First-principles data

Task: estimate the r2SCAN+rVV10 on rev-vdW-DF2 geometries result for an ordered monolayer of the alkyne C20H38 (Si-H* + R-C≡CH → Si-CH=CHR*, R = octadecyl) on (111) face of Si with one Si–H bond per top-layer atom (3.13 molecules per nm², 2 per cell) (remark: this kind of calculation missed its lab check; such changes were mostly too negative).
Answer: work function shift ΔΦ on coating (vacuum-level step, excluding band bending) -0.88 eV

Task: estimate the RPBE-D3//r2SCAN+rVV10 result for TiCl4 adsorbed on GaAs(100)-(2×2), ending in As-S pairs (coverage 0.78 per nm², intact) (remark: not checked against measurements).
Answer: adsorption energy (negative if bound) -0.57 eV

Q: What does rev-vdW-DF2 give for the reaction PH2* → PH* + H* on Rh(211) (remark: not checked against measurements)?
A: The ΔE_r (each adsorbed species calculated separately) is -1.40 eV.

Q: What does LDA give for wurtzite-structure Al0.75Sc0.25N with 16.7% of its cation sites occupied by Ga ((0001) film at +2% biaxial strain, one quasi-random Al28Sc12Ga8N48 cell, single domain) (remark: not checked against measurements)?
A: The C11 is 302 GPa, the C12 is 137 GPa, the C13 is 128 GPa, the C33 is 198 GPa and the C44 is 108 GPa.